Simulation summary

At the TPSS level, orthorhombic LaTiTaO6 (Pna21, #33) (-2.25% biaxial strain in the (001) plane) (remark: doubtful) shows an electron effective mass m* of 1.83 m_e.
According to PBE, monoclinic YSc6InN8 (C2/m, #12) has an electron effective mass m* of 0.28 m_e.
According to PBE+D3, InGaS2 (P-6m2) has an electron effective mass m* of 0.15 m_e.
According to LDA, trigonal KInBr2 (P-3m1, #164) has an electron effective mass m* of 0.37 m_e.
At the RPBE level, trigonal LaLuO3 (P3m1, #156) (remark: doubtful) shows an electron effective mass m* of 1.38 m_e.
According to PBE, trigonal Sr2H3I (P-3m1, #164) (-1% uniaxial strain along [1-100]) (remark: doubtful) has an electron effective mass m* of 0.57 m_e.
At the PBE level, tetragonal Ga5P2As3 (I-4m2, #119) (-2.4% biaxial strain in the (001) plane) shows an electron effective mass m* of 0.31 m_e.
According to PBEsol, tetragonal RbCuMnS2 (I-4m2, #119) (-0.5% biaxial strain in the (100) plane) has an electron effective mass m* of 0.85 m_e.